| formula | case | method | remark | result |
|---|---|---|---|---|
| gaseous C2F | name: fluoroethynyl radical | ωB97X-D3(BJ) | - | vibrational zero-point energy 0.200 eV |
| gaseous MoCp2 | name: bis(cyclopentadienyl)molybdenum | ωB97X-D3(BJ) | - | vibrational zero-point energy 4.585 eV |
| gaseous GeMe⁺ | singlet, cation of: methylgermanium | ωB97X-D3(BJ) | - | vibrational zero-point energy 0.927 eV; ω_min (harmonic) 532 cm⁻¹; largest harmonic wavenumber 3107 cm⁻¹ |
| gaseous BCl3(NH3) | name: amminetrichloroboron | ωB97X-D3(BJ) | - | vibrational zero-point energy 1.335 eV; ω_min (harmonic) 205 cm⁻¹; largest harmonic wavenumber 3581 cm⁻¹ |
| gaseous Hf(NEtMe)2⁺ | doublet, rearranged, cation of: bis(ethylmethylamido)hafnium | ωB97X-D3(BJ) | - | vibrational zero-point energy 6.035 eV |
| gaseous ZnMe2⁺ | doublet, cation of: dimethylzinc | ωB97X-D3(BJ) | - | vibrational zero-point energy 1.869 eV |
| gaseous SnI | name: tin monoiodide | ωB97X-D3(BJ) | - | vibrational zero-point energy 0.014 eV; ωe 218 cm⁻¹ |
| gaseous BH2(NEtMe) | name: (ethylmethylamino)borane | ωB97X-D3(BJ) | - | vibrational zero-point energy 3.650 eV |
| gaseous GaMe2(dmp)⁺ | doublet, cation of: (3-dimethylaminopropyl)dimethylgallium | ωB97X-D3(BJ) | - | vibrational zero-point energy 6.566 eV |
| gaseous CoF(CO)2⁺ | quartet, cation of: dicarbonylfluorocobalt | ωB97X-D3(BJ) | - | vibrational zero-point energy 0.459 eV; ω_min (harmonic) 54 cm⁻¹; largest harmonic wavenumber 2363 cm⁻¹ |
| gaseous ZrH3 | name: zirconium trihydride | ωB97X-D3(BJ) | - | vibrational zero-point energy 0.400 eV |
| gaseous NiCl2(NH3)⁻ | doublet, anion of: amminedichloronickel | ωB97X-D3(BJ) | - | vibrational zero-point energy 1.068 eV; ω_min (harmonic) 51 cm⁻¹; largest harmonic wavenumber 3648 cm⁻¹ |
| gaseous Al(MeCp)⁺ | doublet, cation of: (methylcyclopentadienyl)aluminium | ωB97X-D3(BJ) | - | vibrational zero-point energy 3.087 eV |
| gaseous AsEt | name: ethylarsenic | ωB97X-D3(BJ) | - | vibrational zero-point energy 1.773 eV; ω_min (harmonic) 224 cm⁻¹; largest harmonic wavenumber 3136 cm⁻¹ |
| gaseous AuCl(PMe3)⁻ | doublet, in loosely held pieces, anion of: chloro(trimethylphosphine)gold | ωB97X-D3(BJ) | the ion is at best metastable | vibrational zero-point energy 3.118 eV |
| gaseous GaHBr⁻ | singlet, anion of: bromohydridogallium | ωB97X-D3(BJ) | - | vibrational zero-point energy 0.134 eV |
| gaseous BCl2⁺ | singlet, cation of: boron dichloride | ωB97X-D3(BJ) | - | vibrational zero-point energy 0.169 eV |
| gaseous Rh(dmae)2 | name: bis(2-dimethylaminoethoxo)rhodium | ωB97X-D3(BJ) | - | vibrational zero-point energy 7.995 eV |
| gaseous SiHF2Br⁻ | doublet, anion of: bromodifluorosilane | ωB97X-D3(BJ) | - | vibrational zero-point energy 0.379 eV; ω_min (harmonic) 136 cm⁻¹; largest harmonic wavenumber 2121 cm⁻¹ |
| gaseous ReS3⁻ | singlet, anion of: rhenium trisulfide | ωB97X-D3(BJ) | - | vibrational zero-point energy 0.129 eV |
| gaseous Si(allyl)F3⁻ | doublet, anion of: (allyl)trifluorosilane | ωB97X-D3(BJ) | the ion is at best metastable | vibrational zero-point energy 2.060 eV |
| gaseous Rh(acac)(cod)⁻ | doublet, anion of: (acetylacetonato)(1,5-cyclooctadiene)rhodium | ωB97X-D3(BJ) | the ion is at best metastable | vibrational zero-point energy 7.988 eV |
| gaseous Ru(dmbd)(CO)2 | name: dicarbonyl(2,3-dimethylbutadiene)ruthenium | ωB97X-D3(BJ) | - | vibrational zero-point energy 4.409 eV |
| gaseous GaH2(OiPr)⁻ | doublet, anion of: dihydrido(isopropoxo)gallium | ωB97X-D3(BJ) | - | vibrational zero-point energy 2.974 eV |